Computed values

Ge3Si11 (I-4m2, #119); PBEsol; bulk modulus B0 88 GPa
O5SiV2 (I41/amd, #141), -1.5% uniaxial deformation along [001]; MACE-MPA-0 (machine-learned potential) (remark: without LO-TO splitting); ω_max(Γ) 897 cm-1
Cu2LaO6Y (R32, #155); LDA (remark: doubtful: the cell and its end members may not have kept one structure); enthalpy of mixing ΔH_mix from the R-3c end members LaCuO3 and YCuO3 13.17 meV/atom
C3In2N6 (R-3c, #167); r2SCAN; Γ-point frequency of the computational cell's topmost phonon branch 2260 cm-1
AlV2 (Cmcm, #63), under 9 GPa; PET-OMat-S (machine-learned potential); lowest optical-branch frequency at the BZ center (negative for an imaginary mode) 154.7 cm-1
IrNaS2 (P-3m1, #164); PBEsol; atomic volume 18 Å³/atom
NbGa (Cmcm); r²SCAN+rVV10; E_form -0.4 eV atom⁻¹
GaNiPdTi (F-43m, #216), fixed TiPdNiAl cell; r²SCAN+rVV10; electronic DOS in a window of about ±0.2 eV centered on the Fermi energy 0.784 states/eV per atom; Fermi-surface average of vF 3.025 10⁵ m/s; largest atomic spin magnetic moment 0.000 μB
CsAgMgTe2 (I-4m2); BLYP; calculated direct gap Eg,dir 1.724 eV
BiScSeTe2 (R-3m, #166); DD-RSH-CAM+SOC; calculated energy gap 0.2 eV
Pb4SeTe3 (P4/mmm), +1.5% biaxial strain in the (110) plane; mTASK; calculated direct gap Eg,dir 1.369 eV
alpha-Bi2SeO5 (Aem2), -0.8% uniaxial strain along [001]; HSE12+SOC; calculated energy gap 4.1 eV
NiSiY (P4/nmm, #129); OFR2; E_form -0.8 eV atom⁻¹
BaRhZn2 (R-3m, #166); MACE-MPA-0 (machine-learned potential); E_form -0.3 eV atom⁻¹
ordered Sr0.5Ca1.5Si0.5Ge0.5O4 (C2, #5); MACE-MPA-0 (machine-learned potential); atomic volume 15 Å³/atom
ordered Na2AuP0.5As0.5 (Amm2, #38); HISS; calculated energy gap 0.9 eV
CGeSiSn (Cc, #9); r2SCAN; calculated energy gap 0.2 eV
AlBiBrS4Sb (Cm, #8); LDA (remark: doubtful: it includes the strain energy of another functional's geometry); E_form -0.8 eV atom⁻¹
Rh2O3(II)-type gallium(III) oxide; SevenNet-l3i5 (machine-learned potential); E_form -1.8 eV atom⁻¹; vs lab value: Ga2O3 (monoclinic, C2/m): formation enthalpy = -1089.1 kJ/mol (298 K)
ordered PbS0.4Se0.6 (I4/mmm, #139); PET-OMAD-S (machine-learned potential) (remark: without LO-TO splitting); ω_max(Γ) 177 cm-1
AgNaSe (Cmme, #67); PET-MAD-S 1.6+D3(BJ) (machine-learned potential) (remark: doubtful: it relaxed to a cell whose proportions differ from the given one's by over 8%; without LO-TO splitting); ω_max(Γ) 245 cm-1
fct CoPt; PET-OMat-S (machine-learned potential) (remark: without LO-TO splitting); ω_max(Γ) 206 cm-1
Al4As5Sc (I-4, #82), fixed GaAl4As5 cell; PBEsol (remark: without LO-TO splitting); ω_max(Γ) 358 cm-1
BaIrZn3 (I4mm, #107); HSE06; E_form -0.2 eV atom⁻¹